DFT results

Task: estimate the hybrid DFT (HSE06) result for LuAgOSe [P4/nmm].
Answer: heat of formation -2.0 eV per atom

Q: What does DFT (PBEsol) give for HgMnSeTe [P3m1] (remark: not the ground state)?
A: The heat of formation is -0.1 eV per atom.

Q: What does PET-OMat-S (machine-learned potential) give for HfTaNb [I4mm]?
A: The heat of formation is 0.1 eV per atom.

Task: estimate the vdW-DF2 result for MgZn₃O₄ [P-4m2].
Answer: heat of formation -2.1 eV per atom

Q: What does DFT (PBEsol) give for Nb₅VCN₅ [P3m1]?
A: The heat of formation is -1.1 eV per atom.

Task: estimate the MACE-MPA-0+D3(BJ) (machine-learned potential) result for PbZnBr₂I₂ [C2/m].
Answer: heat of formation -1.0 eV per atom

Task: estimate the PET-OMat-S (machine-learned potential) result for Ga5AlP4Bi2 [Pmm2].
Answer: heat of formation -0.2 eV per atom

Q: What does DFT (LDA) give for MgBePN₃ [Cm]?
A: The heat of formation is -1.2 eV per atom.

Task: estimate the GAM result for InGa3P2Bi2 [Amm2].
Answer: heat of formation 0.0 eV per atom

Q: What does DFT (PBEsol) give for MoAs2 [P63/mmc]?
A: The heat of formation is -0.2 eV per atom.

Task: estimate the PET-MAD-S 1.6 (machine-learned potential) result for TaNb₅V₄ [Amm2].
Answer: heat of formation 0.0 eV per atom

Task: estimate the hybrid DFT (HSE06) result for Cu₂GaGe₃ [P-4m2].
Answer: heat of formation 0.1 eV per atom

Task: estimate the MACE-MPA-0 (machine-learned potential) result for BaSrZrNbO₆ [F-43m].
Answer: heat of formation -3.1 eV per atom

Q: What does DFT (PBEsol) give for Rb2TaSBr5 [I4mm]?
A: The heat of formation is -1.4 eV per atom.

Task: estimate the hybrid DFT (HSE06) result for FeZr₂ [I4/mcm].
Answer: heat of formation 0.3 eV per atom

Q: What does r²SCAN+D3(BJ)-ATM give for Ta₃TiW₄ [Cmmm]?
A: The heat of formation is 0.0 eV per atom.